DFT results

- Ag2AlTe3 (silver aluminum telluride) in #9, (010) face, 6.6 Å film: HSE WF 5.94 eV
- MnPtF6 (manganese platinum fluoride) in #148, (10-10) face, 6.0 Å film: r2SCAN+rVV10 (remark: not the ground state) highest spin magnetic moment among all atomic sites 4.051 Bohr magnetons
- WGe2 (tungsten germanide) in #139, (101) face, 9.2 Å film: DFT-LDA WF 4.89 eV
- CaZrTi2O7 (calcium zirconium titanium oxide) in #5, neutral oxygen monovacancy (site 4 of 4), 33-atom cell, from the pure elements: HSE E_form 5.99 eV
- Ce2Pt2In intermetallic in #127: r²SCAN lattice parameter a 7.824 Å, unit-cell parameter c 3.742 Å, density 11.38 g/cm³, mean distance to the closest neighbouring atom 2.904 Å, Pt–neighbour distance averaged over the 9 closest atoms 2.992 Å
- SnGe7 in R3, In substituting for Ge (site 1 of 3), 1 in 28: r²SCAN ΔE_sub 0.25 eV
- Pt2Sn3 intermetallic in #194: HSE12s density of states within about 0.4 eV of the Fermi energy 0.258 states/eV per atom
- V2CS2 in P-3m1, neutral C vacancy, 35-atom cell, from the pure elements: TM (remark: doubtful: it includes the strain energy of another functional's geometry) E_form 1.69 eV
- Mg3MnO4 (magnesium manganese oxide) in #139: SevenNet-0 (machine-learned potential) (remark: not the ground state) stiffness matrix element C44 82.21 GPa, Voigt-Reuss-Hill Poisson ratio ν_VRH 0.273, longitudinal sound speed in the polycrystalline material 7.710 km s⁻¹, polycrystalline transverse sound velocity 4.307 km s⁻¹, elastic Debye temperature θ_D 658.8 K
- Fe3Ge (iron germanide) in #225, cobalt dopant on a germanium site, 1 in 8: r²SCAN density of states within about 0.4 eV of the Fermi energy 0.730 states/eV per atom, spin polarization around the Fermi energy -49.80 %, total spin moment m_s of the cell 61.07 Bohr magnetons, highest spin magnetic moment among all atomic sites 2.745 Bohr magnetons
- β-NaFeO2-type ZnGeN2, tungsten dopant on a zinc site, 1 in 8: mTASK highest spin magnetic moment among all atomic sites 1.218 Bohr magnetons
- Rb2GeClIBr2 in #71: r²SCAN density 3.548 g/cm³, mean distance to the closest neighbouring atom 2.938 Å, lattice parameter a 5.228 Å, b-axis length 5.754 Å, unit-cell parameter c 17.60 Å, average Br nearest-neighbor distance 2.832 Å